Calculated properties

Zr4ON3 (Pm-3m), element: N, hole: whole | r²SCAN, with a whole hole | N K-edge E0 (first inflection, FCH) 397.5 eV | position of the lowest-energy peak in the nitrogen K-edge X-ray absorption spectrum calculated with a full 1s core hole 399.96 eV | σ_abs at the first N K-edge XAS peak (FCH) 1.390 Mb | photon energy of the most intense N 1s NEXAFS resonance with a full core hole 404.2 eV